First-principles data

SevenNet-0 (machine-learned potential) run on BiY2Te [P4/mmm] finished: energy relative to the R-3m order = 24.38 meV/atom
DFT-r2SCAN run on CoSi2 [Pnnm] finished: lattice constant a = 5.394 Å, lattice constant b = 5.602 Å, lattice constant c = 2.605 Å, density = 4.857 g/cm³, mean distance to the nearest neighbour = 2.273 Å [experimental value: CoSi2 (Fm-3m): density 4.9 g/cm³ (300 K)]
MACE-MPA-0 (machine-learned potential) run on Cr2TaHfC4 [P2/m] (remark: not the ground state) finished: formation energy = -0.34 eV/atom
MACE-MPA-0 (machine-learned potential) run on NiMn3 [P-4m2] finished: elastic Debye temperature = 521.8 K
PBEsol+SOC run on Ni2MnMo [I4/mmm] finished: magnetic moment = 0.50 μB/atom
DFT-PBEsol run on Al3NiPt2Hf3 [P-62m], uniaxial strain ε = +1.6% along [0001] finished: volume = 16.6 Å³/atom
DFT-PBEsol run on CoHf4 [Ibam] finished: formation energy = -0.13 eV/atom
DFT-HSE06 run on Ni3V2 [Cmcm] (remark: doubtful) finished: formation energy = -0.18 eV/atom
LAK run on CdMgTe2 [Amm2], uniaxial strain ε = +3% along [010] finished: onset of strong absorption (10 per μm) = 2.797 eV, reflectance at 589 nm = 22.11 %, refractive index at 589 nm = 2.764, extinction coefficient at 589 nm = 0.162, refractive index at 193 nm = 1.685, extinction coefficient at 193 nm = 2.468
DFT-r2SCAN run on Mg3In2O6 [R3m] finished: bulk modulus = 136 GPa
CHGNet 0.3.0 (machine-learned potential) run on Rh4SmLaSi4 [Cmmm], (010) plane strained biaxially by +0.5% finished: volume = 17.3 Å³/atom
DFT-PBEsol run on Nb2TaTi3GeSi2 [Amm2] finished: volume = 15.7 Å³/atom
DFT-HSE06 run on SnSr2H8 [C2/m], (001) plane strained biaxially by -1% finished: calculated band gap = 3.25 eV
DFT-HSE06 run on InCoLa3S7 [P63], FM (remark: doubtful: it includes the strain energy of another functional's geometry) finished: formation energy = -1.72 eV/atom
DFT-r2SCAN run on La2PbTiO6 [R3] finished: electron effective mass = 3.57 m_e
DFT-r2SCAN run on Pb5Cu [P4/mmm] finished: density = 10.96 g/cm³, mean distance to the nearest neighbour = 3.179 Å, lattice constant a = 3.397 Å, lattice constant c = 14.45 Å, mean distance from the Pb site to its first shell of neighbours = 3.445 Å
r2SCAN+rVV10 run on TaCsCl6 [C2/m] (remark: doubtful: it includes the strain energy of another functional's geometry) finished: formation energy = -1.85 eV/atom [experimental value: TaCsCl6 (phase not stated): formation enthalpy -1410 kJ/mol, or -1.8267 eV/atom (single crystal, 298 K)]
DFT-r2SCAN run on PdS2 [Pnnm], +3.6% equibiaxial strain in (100), other strain components zero finished: density of states within about 0.2 eV of the Fermi level = 0.552 states/eV per atom, mean in-plane stress, positive in tension = 6.575 GPa
HSE06+D3 run on tetragonal CHN [I4mm], at 2 GPa finished: change in volume = -17.59 %
DFT-r2SCAN run on Ni3S4 [C2/m] finished: density = 5.039 g/cm³, mean distance to the nearest neighbour = 2.276 Å, lattice constant a = 11.67 Å, lattice constant b = 3.408 Å, lattice constant c = 5.774 Å, β of the conventional cell = 119.1 ° [experimental value: Ni3S4 (Fd-3m): density 4.7 g/cm³]
PET-MAD-S 1.6 (machine-learned potential) run on InScY6N8 [P2/m], -1.5% equibiaxial strain in (100), other strain components zero finished: energy relative to the unstrained cell = 7.805 meV/atom, mean in-plane stress, positive in tension = -6.201 GPa
PBEsol+DMFT run on AlNi5Co [I4mm] finished: largest lasting moment of a d shell in the paramagnet = 1.280 μB, largest instantaneous moment of a d shell = 1.749 μB, mass enhancement of the quasiparticles = 2.593
DFT-PBEsol run on LaSn2TaO6 [Fm-3m] (remark: doubtful) finished: extinction coefficient at 589 nm = 0.213
DFT-HSE06 run on Cu3Hg4Pt [Pmmm] finished: calculated band gap = 0.00 eV